Simulation summary

We ran vdW-DF2 on alpha-NiS (P6₃/mmc) (remark: in its own antiferromagnetic order) and found that its net spin moment is 0.00 μB per atom.

We ran LAK on hexagonal NbSi₂ and found that its net spin moment is 0.00 μB per atom.